Simulation summary

compound & system & functional & remark & result \\
\hline
a-InGaZnO$_{4}$ with OH coverage of 6.9 nm⁻² & Cl atom (bonded to Si; Cl-Si 2.15 Å) of intact adsorbed SiHCl3, coverage 0.86 per nm² & r2SCAN ΔSCF on r2SCAN+rVV10 geometries & not checked against measurements; one small patch, and a learned potential made the glass; the surface is metastable, as it has a lower form; at best metastable, as a reacted form is lower; a bond of the surface opens & core-level Cl 2p3/2 binding-energy shift (relative to Cl bonded to Si in gaseous SiHCl3) -3.09 eV; initial-state part of the Cl 2p3/2 shift (relative to Cl bonded to Si in gaseous SiHCl3) -1.77 eV; final-state (screening) part of the Cl 2p3/2 shift (relative to Cl bonded to Si in gaseous SiHCl3) -1.32 eV \\
clean Mo(110) surface & Cl atom (bonded to 3 Mo of the surface; one of 2 alike) of the adsorbed product of the step TiCl3* → TiCl2* + Cl* (earlier: TiCl4 dissociates at its bond to Cl), coverage 0.89 per nm² & RPBE ΔSCF on r2SCAN+rVV10 geometries & not checked against measurements; the product may have lower forms & core-level Cl 2p3/2 binding-energy shift (relative to Cl bonded to Ti in gaseous TiCl4, after adding the adsorbate-free surface's work function) -2.08 eV \\